Simulation summary

α-PbO2-type germanium oxide (Pbcn, #60), substitutional aluminum impurity at the germanium site (Al(Ge)) | r²SCAN with HSE06 band edges (remark: further charges may be stable) | number of unpaired spins in charge state 0: 1 | number of unpaired spins in charge state -1: 0.00
RbSn2Br5 (I4/mcm, #140), tin-site vacancy (V(Sn)) | r²SCAN+rVV10 with HSE06 band edges (remark: further charges may be stable) | number of unpaired spins in charge state 0: 0.00 | number of unpaired spins in charge state -1: 1 | number of unpaired spins in charge state -2: 0.00
Bi2Pt2O7 (Fd-3m), Bi on Pt's site | r²SCAN with HSE06 band edges | number of unpaired spins in charge state +1: 0.00 | number of unpaired spins in charge state 0: 1 | number of unpaired spins in charge state -1: 0.00
Ca2ZrO4 (Pbam), Li on Ca's site | r²SCAN with HSE06 band edges (remark: further charges may be stable) | number of unpaired spins in charge state 0: 1 | number of unpaired spins in charge state -1: 0.00
K2NiF4-type distrontium titanate, titanium on the strontium site (Ti(Sr)) | r²SCAN with HSE06 band edges (remark: further charges may be stable) | number of unpaired spins in charge state +2: 0.00 | number of unpaired spins in charge state +1: 1
Ba2(BO3)Br (P-3m1, #164), barium-site vacancy (V(Ba)), 2d site at (1/3, 2/3, 0.07) | r²SCAN with HSE06 band edges (remark: further charges may be stable) | number of unpaired spins in charge state -1: 1 | number of unpaired spins in charge state -2: 0.00
MgCd7Te8 (F-43m, #216), native cadmium interstitial (Cd(i)) | r²SCAN+rVV10 with HSE06 band edges (remark: further charges may be stable) | number of unpaired spins in charge state +2: 0.00 | number of unpaired spins in charge state +1: 1
BaZn2O3 (Immm, #71), substitutional iron impurity at the zinc site (Fe(Zn)) | r²SCAN with HSE06 band edges | number of unpaired spins in charge state +2: 4 | number of unpaired spins in charge state +1: 5 | number of unpaired spins in charge state 0: 4
InAsS3 (Cmc2_1, #36), sulfur on the arsenic site (S(As)) | r²SCAN+rVV10 with HSE06 band edges | number of unpaired spins in charge state +1: 0.00 | number of unpaired spins in charge state 0: 1 | number of unpaired spins in charge state -1: 0.00
Nb2Pd3Se8 (Pbam, #55), niobium on the palladium site (Nb(Pd)), Wyckoff site 4g, x = 0.14, y = 0.28, z = 0 | r²SCAN with HSE06 band edges | number of unpaired spins in charge state +2: 1 | number of unpaired spins in charge state +1: 0.00 | number of unpaired spins in charge state 0: 1
lutetium molybdate (Lu2Mo3O12) (Pbcn, #60), lutetium-site vacancy (V(Lu)) | r²SCAN with HSE06 band edges | number of unpaired spins in charge state +2: 1 | number of unpaired spins in charge state 0: 1 | number of unpaired spins in charge state -1: 0.00 | number of unpaired spins in charge state -2: 1 | number of unpaired spins in charge state -3: 0.00
Cd2P6O17 (P21/c), C on O's site, site 2a at 0 0 0 | r²SCAN with HSE06 band edges (remark: By its imaginary polar vibration the perfect crystal would distort at 0 K, and these numbers are for the undistorted form) | number of unpaired spins in charge state +2: 0.00 | number of unpaired spins in charge state +1: 1 | number of unpaired spins in charge state 0: 2 | number of unpaired spins in charge state -1: 1 | number of unpaired spins in charge state -2: 0.00
CaSn2F6 (P-1, #2), substitutional oxygen impurity at the fluorine site (O(F)), atomic position 2i: 0.41, 0.94, 0.11 | r²SCAN+rVV10 with HSE06 band edges | number of unpaired spins in charge state +3: 0.00 | number of unpaired spins in charge state +2: 1 | number of unpaired spins in charge state +1: 0.00 | number of unpaired spins in charge state -1: 0.00
Ga5P3Se3 (Pmm2, #25), substitutional manganese impurity at the gallium site (Mn(Ga)), Wyckoff site 2g, x = 0, y = 0.34, z = 0.01 | r²SCAN with HSE06 band edges | number of unpaired spins in charge state 0: 4 | number of unpaired spins in charge state -1: 5
Sr4Bi2O9 (P21/c), Li on Sr's site, site 4e at 0.16 0.0 0.67 | r²SCAN with HSE06 band edges | number of unpaired spins in charge state +2: 1 | number of unpaired spins in charge state +1: 0.00 | number of unpaired spins in charge state -1: 0.00
Ca5Ga6O14 (Cmc2_1, #36), substitutional magnesium impurity at the gallium site (Mg(Ga)), 8b site (0.24, 0.1, 0.27) | r²SCAN with HSE06 band edges | number of unpaired spins in charge state +2: 1 | number of unpaired spins in charge state +1: 0.00 | number of unpaired spins in charge state 0: 1 | number of unpaired spins in charge state -1: 0.00